Simulation summary

MnFe5 in No. 191 was studied in PBEsol+SOC (remark: doubtful: the cell and its end members may not have kept one structure), where its energy of mixing from Fe and Mn in the P6/mmm structure equals 5.396 meV/atom.